Computed values

formula  symmetry  functional  remark  E_f [eV/atom]
Nb1 Se4 Ta2  Pm, monoclinic  PET-MAD-S 1.6 (machine-learned potential)  -  -0.92
F6 Mn1 Pb1 Zn1  P312, trigonal  HSE06  -  -2.61
C2H3N5O2  P212121, orthorhombic  r2SCAN+D3(BJ)  doubtful: it includes the strain energy of another functional's geometry  0.05
Al3 Nb2 Pt1  P63/mmc, hexagonal  SevenNet-l3i5 (machine-learned potential)  -  -0.67
ordered Mg0.5Cd0.5O  P4/mmm, tetragonal  PBEsol  -  -1.81
Ba2 O6 Sb1 Ta1  C2/m, monoclinic  HSE06  -  -2.59
Co1 Ga1 Hf1 Pd1  F-43m, cubic  PBEsol  -  -0.55
Mo3 S1 Se7 V1  Pm, monoclinic  r2SCAN-L  doubtful: it includes the strain energy of another functional's geometry  -0.74
Co3 Cu5 Ti8  P4mm, tetragonal  r2SCAN  -  -0.12
As1 Bi1 Ir2 S2  P21, monoclinic  PBEsol  -  -0.42
Mn1 Rh2 Zr1  P4/mmm, tetragonal  SevenNet-l3i5 (machine-learned potential)  -  -0.60
Al3 Nb1 Ru4  I4/mmm, tetragonal  vdW-DF  doubtful: it includes the strain energy of another functional's geometry  -0.61
AgAuS  Ima2  rev-vdW-DF2  -  -0.03
Sr2HfNbSe6  P4/mmm  SOGGA  doubtful: it includes the strain energy of another functional's geometry  -1.19
Mn4Fe3Pd  Fmmm  TM  doubtful: it includes the strain energy of another functional's geometry  0.18
CaIr2In2  P21/m  PBEsol  -  -0.21
La1 Pt1 Si2  Cmcm, orthorhombic  SevenNet-0 (machine-learned potential)  -  -1.05
As4 Nb1 Ti4 V1 Zr2  Amm2, orthorhombic  r2SCAN  -  -0.88
Pt1 Sc3  Cmcm, orthorhombic  rMS-RPBEl  doubtful: it includes the strain energy of another functional's geometry  -0.69
C12H16Cl2AgN4O2  P-1, triclinic  MACE-MPA-0 (machine-learned potential)  doubtful: it includes the strain energy of another functional's geometry  -0.26
As2 S2 Se1  R3m, rhombohedral  rev-vdW-DF2  -  -0.19
Gd2 In1 Ni2  P4/mbm, tetragonal  HSE06  -  -0.47
Ga2 La1 Pt2  P4/nmm, tetragonal  PET-OMAD-S (machine-learned potential)  -  -0.96
Co1 In2 Sn1  F-43m, cubic  RPA@PBEsol  doubtful: it includes the strain energy of another functional's geometry  0.43